Formula & Space group & Theory & Average electronic contribution to the dielectric constant & Isotropic average of the static dielectric tensor & Average polar phonon energy [meV] & Mean phonon frequency [meV] \\
\hline
monoclinic Ho(OH)2Cl & P21/m, No. 11 & DFT-r2SCAN & 3.30 & 9.8 & 47 & 92 \\